Compound	Case	Theory	Remark	Energy change from the stoichiometric interface (relative to O2 at 0 K, uncorrected) [eV per O removed]
ferroelectric Pca2_1 Hf0.5Zr0.5O2(001) film sandwiched between Ti-terminated TiN(111) electrodes under short-circuit conditions	8 cation planes thick, ordered alloy, rock-salt TiN strained to fit the film, abrupt single-domain model, polarization counted from cubic fluorite, with 1/2 O removed for each outermost cation at its top interface, polarized toward the top interface	spin-polarized r²SCAN+rVV10 on geometries relaxed without spin	not checked against measurements; the film became distorted at an interface; the reference film became distorted at an interface; includes any change in the interface's reconstruction	5.69
short-circuited Ru(0001)/Hf0.5Zr0.5O2(111)/Ru(0001) capacitor with a polar Pca2_1 film	6 cation planes thick, ordered alloy, hcp Ru strained to fit the film, abrupt single-domain model, polarization counted from cubic fluorite, with 1/4 O removed for each outermost cation at its top interface, polarized toward the top interface	PBEsol with a finer k-mesh on r²SCAN+rVV10 geometries	not checked against measurements; includes any change in the interface's reconstruction	3.77